Simulation summary

When the etch step (*Si)(*SiH)2Si(OH) + H2O(g) + H2O(g) → (*SiH)2Si(OH)2 + *SiH + H2O(g) (H2O breaking the Si-Si back bond, with a second H2O as the proton's relay) on Si(110) with a monolayer of H (one on each outermost Si atom) (1.25 nm² supercell) is calculated with transition-state theory on RPBE//r2SCAN+rVV10 (remark: r2SCAN+rVV10 missed its lab check on barriers; a higher saddle may lie on the way), the log₁₀[k(25 °C)/s⁻¹] for reaction from the adsorbed complex is -21.6. When gaseous RuI(CO)3 (name: tricarbonyliodoruthenium) is calculated with B2GP-PLYP-D3(BJ)//ωB97X-D3(BJ) (remark: not checked against measurements; probably a little low, as the bonds to iodine come out too short), the vertical electron affinity (VEA) is 2.97 eV and the anion vertical electron detachment energy (VEDE) is 3.95 eV. When the indium tantalum sulfide InTaS2 in P-6m2, no. 187 (cell and coordinates from the r²SCAN meta-GGA) is calculated with HSE06 + Boltzmann transport with a constant mean free path (remark: the same calculation in r2SCAN missed its lab check; a component's sign depends on the scattering that is assumed; so anisotropic that a polycrystal's value can lie far from the mean), the ordinary Hall coefficient R_0 at 295 K in a weak field parallel to a (negative for electron-like carriers) is 5.53 ×10⁻¹⁰ m³/C, the R_H (ordinary, B → 0, B ∥ c, T = 295 K, negative if electron-like) is 2.76 ×10⁻¹⁰ m³/C and the directionally averaged low-field Hall coefficient R_0 at T = 295 K is 4.61 ×10⁻¹⁰ m³/C. When the gas-phase ion-pair formation e⁻ + AlHMeCl → AlHMe⁺ + Cl⁻ + e⁻ is calculated with ωB97M-V//ωB97X-D3(BJ) (remark: not checked against measurements), the thermodynamic threshold energy at 0 K is 8.16 eV. We ran harmonic transition-state theory on optB88-vdW//rev-vdW-DF2 on the reaction RuF5* + AlCl3* → AlCl3F* + RuF4* on Al-terminated RuAl(100) (remark: the same calculation in rev-vdW-DF2 missed its lab check on barriers) and found that its log10 of the forward rate coefficient in s⁻¹ per surface site at 200 °C, for unit coverages of the reactants is 6.9, its log10 of the forward rate coefficient in s⁻¹ per surface site at 300 °C, for unit coverages of the reactants is 8.0, its log10 of the forward rate coefficient in s⁻¹ per surface site at 400 °C, for unit coverages of the reactants is 8.8 and its common logarithm of the rate constant of the back reaction in s⁻¹ per site, at 300 °C and unit coverages is -10.9. We ran ωB97M-V//r2SCAN+rVV10 on InMe3 adsorbed on 4H-SiC(0001), with one OH on each top Si atom (1.02 intact molecules per nm²) (remark: not checked against measurements; an idealized termination) and found that its binding energy to the surface (negative if bound) is -0.71 eV. When a full inhibitor layer of methanethiol (bound by MeSH → CH3S* + ½ H2) on bare TiN(100) (1.78 nm² cell, 6.2 molecules per nm²) is calculated with rev-vdW-DF2//r2SCAN+rVV10 (remark: r2SCAN+rVV10 missed its lab check on layers' densities and losses; its electronic state is in doubt), the mean reaction energy, ΔE_rxn, per molecule is -1.05 eV and the re-adsorption reaction energy of the least strongly bound molecule is -0.51 eV. When SiH2Br2 adsorbed on Mo/Si-terminated tetragonal MoSi2(110) is calculated with RPBE//rev-vdW-DF2 (remark: the same calculation in rev-vdW-DF2 missed its lab check; a pose with a barely broken bond is lower; some starts fell apart, so it may be short-lived), the ΔE_ads (negative for stable adsorption) is -0.94 eV and the E_f [HBr(g)/SiH4(g)/H2(g) reference] is -2.32 eV.